1. gold (Au) (Fm-3m), neutral C interstitial (C_{i}), 27-atom supercell: DFT-PBE (remark: doubtful) density of states within about 0.4 eV of the Fermi level 0.336 states/eV per atom
2. Sb4S3Te3 (Cm), sheet, 2 layers: PBE+D3(BJ) (remark: doubtful) electron affinity 5.33 eV
3. γ-TeO2 (P212121), (010) surface, 10.2 Å film: DFT-PBE ionization potential 5.82 eV
4. InGa3Te2Se2 (P3m1), Sn substituting for In, 11.1% Sn: PBE+D3(BJ) calculated widest gap near the Fermi level 0.269 eV, calculated gap between filled and empty levels 0.000 eV
5. beta-molybdenum disilicide(0001) surface, 8.8-Å-thick slab: DFT-PBEsol work function 4.27 eV [experiment: MoSi2 (I4/mmm): work function 4.5 eV (approximate mid-value of reported values)]
6. YSc2InN4 (Pmm2), +2% biaxial strain in the (001) plane, indexed on the ordered cell: DFT-PBEsol calculated widest gap near the Fermi level 0.637 eV, calculated gap between filled and empty levels 0.637 eV
7. WMo2S3Se3 (Cm), freestanding sheet, 2L: DFT-PBE (remark: doubtful) electron affinity 3.79 eV
8. In2GaAlN4 (Cm): SevenNet-l3i5 (machine-learned potential) volume 13.5 Å³/atom
9. TaGeSi(010) surface (Fdd2), 10.9-Å-thick slab: DFT (LDA) mean distance to the nearest neighbour 2.556 Å, distance between the film's outermost nuclei 9.172 Å, shortest distance between two atoms 2.488 Å
10. Cd2SSe (P4/mmm), neutral Se monovacancy (VSe), 32-atom supercell, referenced to the pure elements: PBE+D4 (remark: doubtful) formation energy 2.07 eV
11. Sn2S3Se (R-3m): DFT (r2SCAN) shear modulus (Hill average) 28.04 GPa, Young's modulus (Hill average) 69.13 GPa, elastic constant C11 82.36 GPa, elastic constant C12 23.43 GPa, elastic constant C13 20.46 GPa, elastic constant C33 94.65 GPa
12. Ti6CN5 (P-1), neutral Ti monovacancy (VTi) (next to 6 N), 24-atom supercell: r2SCAN+D3(BJ)-ATM density of states within about 0.4 eV of the Fermi level 0.303 states/eV per atom
13. Co2AsSb (Cm): DFT (LDA) calculated band gap 0.00 eV
14. FePdSn2Pb2 (C2): DFT-PBEsol volume 20.9 Å³/atom
15. HgZn3S4(010) surface (Cm), 7.7-Å-thick slab: DFT-PBEsol mean distance to the nearest neighbour 2.296 Å, distance between the film's outermost nuclei 6.473 Å, shortest distance between two atoms 2.238 Å
16. HfZrN2 (P-3m1), Ti at the Hf position (TiHf), 1/8 substitution: DFT-PBEsol density of states within about 0.4 eV of the Fermi level 0.268 states/eV per atom